With DFT-r2SCAN, we obtain for Li8IrO6 (space group R-3) a largest atomic magnetic moment of 0.50 μB, a saturation magnetisation μ_0M_s of 0.00 T and an energy by which FM order is favored over the best competing order of -1 meV per magnetic atom.

With DFT-PBE, we obtain for cubic BaVO3 a G-modulus of 106.8 GPa and an E-modulus of 265 GPa.

With DFT-r2SCAN, we obtain for KY2CuS4 (space group Cmcm) a volumetric mass density of 3.73 g cm⁻³, a ΔE vs. competing phases of -23 meV per atom and a crystal binding energy relative to isolated atoms of 5.03 eV atom⁻¹.

With r2SCAN+U, we obtain for NiFeF6 (nickel iron fluoride) (space group P4/mmm) a mean atomic volume of 13.6 Å^3/atom.

With r2SCAN+U, with Eu²⁺ and U = 5 eV, we obtain for Ba2EuO3 (space group Cmcm) a position of the lowest unoccupied 4f level (r2SCAN+U) of 12.2 eV and an uppermost filled 4f level position calculated with r2SCAN + Hubbard U of 1.6 eV.

Calculations on PbLu2F8 (lead lutetium fluoride) (space group C2/m) with DFT-HSE06 yield a computed smallest valence-to-conduction band separation at the same k-point of 7.47 eV.

Calculations on Tb3ONSe2 (space group C2/m) with r2SCANh (remark: 4f levels left out) yield a computed energy gap of 3.03 eV.

Calculations on Pb2FeSbO6 (space group C2/m) with DFT-r2SCAN yield a mean atomic volume of 12.7 Å^3/atom.